Calculations on Sr3ZnIn (No. 63) with DFT-r2SCAN yield an avg. Bader vol. (Sr) of 27.0 Å^3, an avg. Bader vol. (Zn) of 45.6 Å^3 and an avg. Bader vol. (In) of 55.0 Å^3. Calculations on Sc3CuSe (Cmcm) with DFT-r2SCAN yield an avg. Bader vol. (Sc) of 14.2 Å^3, an avg. Bader vol. (Cu) of 32.3 Å^3 and an avg. Bader vol. (Se) of 29.3 Å^3. With r2SCAN+rVV10, we obtain for Rb2TaNiS4 (Fddd) an avg. Bader vol. (Rb) of 28.4 Å^3, an avg. Bader vol. (Ni) of 13.4 Å^3, an avg. Bader vol. (Ta) of 14.3 Å^3 and an avg. Bader vol. (S) of 33.3 Å^3. Calculations on CuZrS3 (No. 11) with DFT-r2SCAN yield an avg. Bader vol. (Cu) of 11.7 Å^3, an avg. Bader vol. (Zr) of 12.3 Å^3 and an avg. Bader vol. (S) of 21.3 Å^3. With DFT-r2SCAN, we obtain for Ba5P (No. 123) an avg. Bader vol. (Ba) of 55.3 Å^3 and an avg. Bader vol. (P) of 40.7 Å^3. With DFT-r2SCAN, we obtain for TaCr (No. 194) an avg. Bader vol. (Ta) of 16.7 Å^3 and an avg. Bader vol. (Cr) of 13.3 Å^3. Calculations on MgCoSn (No. 129) with DFT-r2SCAN yield an avg. Bader vol. (Mg) of 6.6 Å^3, an avg. Bader vol. (Co) of 17.0 Å^3 and an avg. Bader vol. (Sn) of 32.0 Å^3. With DFT-r2SCAN, we obtain for Sn2TaNbSe4 (No. 187) an avg. Bader vol. (Sn) of 30.1 Å^3, an avg. Bader vol. (Ta) of 14.3 Å^3, an avg. Bader vol. (Nb) of 14.2 Å^3 and an avg. Bader vol. (Se) of 25.2 Å^3.